First-principles data

| Compound | Symmetry | Method | Computed band gap [eV] |
|---|---|---|---|
| Ga7As4Sb3 | R3m, #160 | HSE06 | 0.17 |
| SrPbCd2O2S2 | P3m1, #156 | HSE03 | 2.55 |